Crystal  Functional  D(E) averaged from about 0.4 eV below to about 0.4 eV above E_F [states/eV per atom]  Spin polarisation of the electronic states near the Fermi level [%]  Maximum atom-resolved spin moment [Bohr magnetons]
L12-ordered Pt3Ni  N12  1.547  -21.63  0.503